{"compound": "monoclinic HfO2", "space_group": "P21/c, monoclinic", "system": "In–Zr complex (In(Hf)–Zr(Hf)), charge 0, spin 1/2, about C1 symmetry, nucleus: Zr with 7 O at 2.02 to 2.27 Å, part of the defect, 3.87 Å from the atom with the most spin", "method": "r²SCAN on HSE06 geometries", "remark": "the isotropic part lacks core polarization; in a test radical the isotropic part was over 25% off the all-electron value", "axial ⁹¹Zr hyperfine coupling b (A∥ = a + 2b) [MHz]": -0.07}
{"compound": "non-crystalline In-Ga oxide of metal composition In:Ga = 1:1", "system": "In atom (bonded to 5 O; 3.81 Å from the defect) at an O vacancy (charge +2; the missing O was bonded to 3 Ga; nearest metals Ga at 2.2 Å, Ga at 2.2 Å, Ga at 2.8 Å, Ga at 2.9 Å and Ga at 3.5 Å)", "method": "HSE06 on r²SCAN geometries", "remark": "such values missed their lab check, which had only other elements; a learned potential made the glass; the sign means little, as η is near 1", "quadrupole coupling C_Q of ¹¹⁵In [MHz]": 243}
{"compound": "single Nb adatom on H/Ru(0001) (θ_H = 1 ML in fcc hollows)", "method": "r²SCAN+rVV10", "remark": "this method missed its lab check on metal adatoms; the adatom is metastable, as it's lower once it enters or rearranges the surface", "adsorption energy from the free atom (negative if bound) [eV]": -4.788}
{"compound": "a single W adatom on Ta(110) with Au in a quarter of its top layer", "method": "transition-state theory on PBEsol with r²SCAN+rVV10's prefactor", "remark": "not checked against measurements; the added element's arrangement is assumed", "rate per path of hopping in the easiest direction (25 °C) [s⁻¹]": 1.5e-12, "rate per path of hopping in the easiest direction (100 °C) [s⁻¹]": 1.1e-07, "rate per path of hopping in the easiest direction (250 °C) [s⁻¹]": 0.041, "rate per path of hopping in the easiest direction (400 °C) [s⁻¹]": 50}
{"compound": "(2×1)-reconstructed Si(100) surface with one Si–NH2 and one Si–H per dimer, all Si–NH2 on the same side of the row", "system": "F atom (bonded to Si; 1.6 Å above the adsorbate-free surface's top heavy atom) of intact adsorbed SiF4, coverage 0.85 per nm²", "method": "HSE06 ΔSCF on r²SCAN+rVV10 geometries", "remark": "not checked against measurements", "core-level F 1s binding-energy shift (relative to F bonded to Si in gaseous SiF4) [eV]": -4.47}
{"compound": "gaseous SeCl", "system": "name: selenium monochloride", "method": "G0W0@ωB97X-D3(BJ)//ωB97X-D3(BJ)", "remark": "not checked against measurements", "binding energy of occupied level 7 (counted from the highest, with levels of like energy grouped) [eV]": 14.0, "binding energy of occupied level 8 (counted from the highest, with levels of like energy grouped) [eV]": 14.3, "binding energy of occupied level 9 (counted from the highest, with levels of like energy grouped) [eV]": 20.9, "binding energy of occupied level 10 (counted from the highest, with levels of like energy grouped) [eV]": 21.9, "binding energy of occupied level 11 (counted from the highest, with levels of like energy grouped) [eV]": 26.6}
{"compound": "GaN", "system": "Be–vacancy complex (Be(Ga)–V(N)), charge +1, spin 1/2, about C3v symmetry, nucleus: Ga with 4 N at 1.94 to 1.95 Å, 3.22 Å from the atom with the most spin", "method": "DD-PBE0 on HSE06 geometries", "remark": "this charge is never the stable one", "quadrupole coupling eQVzz/h of ⁶⁹Ga [MHz]": -3.74, "net spin on the atom (in its Voronoi cell) [electrons]": 0.004}
{"compound": "adsorbate-free β-Ga2O3(010)", "system": "C atom (bonded to H and 2 C; one of 4 alike) of intact adsorbed HfCp(NMe2)3, coverage 0.73 per nm²", "method": "PBEsol ΔSCF on r²SCAN+rVV10 geometries", "remark": "not checked against measurements; the surface is metastable, as it has a lower form; partly dissociated, with a bond stretched by over 18%; a bond of the surface opens", "core-level C 1s binding-energy shift (relative to C bonded to H, 2 C and Hf in gaseous HfCp(NMe2)3) [eV]": -0.62}
{"compound": "nitrided SiO2/4H-SiC (polar faces)", "system": "Si atom (bonded to 1 H at 1.51 Å, 3 O at 1.66 to 1.76 Å and 1 N at 1.92 Å; bonded to the added H; 2.0 Å into the amorphous SiO2 from the interface at the Si face (0001) of 4H-SiC) at interstitial H (charge -1; 3.1 Å into the amorphous SiO2 from the interface at the Si face (0001) of 4H-SiC) in a stack", "method": "HSE06 ΔSCF", "remark": "atoms' shifts narrowly missed their lab check; one small model of the interface; the frozen core made Si's shifts 12% too large in test molecules; includes this model's interface dipole", "core-level Si 2p binding-energy shift (relative to the mean line inside the 4H-SiC without the defect) [eV]": 0.41}
{"compound": "ZrSiO4", "space_group": "I41/amd", "system": "F on O's site next to N on O's site, in its lowest form at each charge", "method": "DD-r²SCAN", "remark": "the supercell may bias an open shell's anisotropy; not checked against measurements", "slope of the formation energy with tensile biaxial strain in the (001) plane (charge +1, Fermi level at the valence band top) [meV/%]": -75, "slope of the formation energy with tensile strain under uniaxial stress along [100] (charge +1, Fermi level at the valence band top, minimum over orientations) [meV/%]": -97, "slope of the formation energy with tensile strain under uniaxial stress along [100] (charge +1, Fermi level at the valence band top, maximum over orientations) [meV/%]": 26}
{"compound": "gaseous GeCl2(NHMe2)", "system": "name: dichloro(dimethylamine)germanium", "method": "binary-encounter-Bethe (BEB) theory on G0W0 levels//ωB97X-D3(BJ)", "remark": "this method missed its lab check", "peak total electron-impact ionization cross section [Å²]": 19.6}
{"compound": "CH3CHCHC(CH3)O* dissociating to CH3CCHC(CH3)O* + H* on Al/Cu-terminated η2-CuAl(001) (b < c < a)", "method": "rev-vdW-DF2", "C-H distance in the transition state (breaking bond) [Å]": 1.85, "magnitude of the transition state's imaginary frequency (rigid slab) [cm-1]": 594, "net Bader charge on the adsorbate in the transition state [e]": -1.69, "zero-point correction to the forward barrier [eV]": -0.17}
{"compound": "amorphous phase of In-Ga-Zn-O with 5:1:3 cation stoichiometry", "system": "O atom (bonded to 2 Ga and 1 Zn at 1.89 to 2.03 Å), defect-free, quenched sample 5", "method": "r²SCAN with semicore states", "remark": "such values missed their lab check; a learned potential made the glass", "quadrupole coupling C_Q of ¹⁷O [MHz]": 3.38}
{"compound": "the reaction MoO2Br2(g) + 5/2 SiH4(g) → MoSi2(s) + 1/2 SiBr4(g) + 3 H2(g) + 2 H2O(g)", "method": "RPBE//rev-vdW-DF2", "remark": "this method missed its lab check, putting depositions too far uphill", "electronic reaction energy [eV]": -1.84, "reaction free energy with each gas at 1 bar (200 °C) [eV]": -2.48, "reaction free energy with each gas at 1 bar (300 °C) [eV]": -2.66, "reaction free energy with each gas at 1 bar (400 °C) [eV]": -2.85}
{"compound": "F_O in amorphous In-Ga-Zn-O (In:Ga:Zn = 4:1:1)", "system": "at an O site originally bonded to In at 2.08 Å, In at 2.12 Å, In at 2.13 Å", "method": "HISS", "remark": "a learned potential made the glass; not checked against measurements; one site in one model; one of its charges may have a lower form; the ion has left its site, so it's more like an interstitial near a neutral vacancy; includes a lasting rearrangement of the glass", "transition level below conduction band (+1/-1) [eV]": -0.60}
{"compound": "Cu", "space_group": "Fm-3m, cubic", "system": "(100) cleavage with Ir replacing Cu atoms at the fracture plane, 3.92 Ir per nm² or 1 per 4 primitive cells of the plane, neutral cell, cut between atomic planes 1.79 Å apart, with Ir on the relaxed surface after cleaving", "method": "r²SCAN", "Bader charge of Ir [e]": -0.61, "shortest Ir-Cu distance [Å]": 2.526, "height of Ir above the outermost host atom [Å]": -0.02}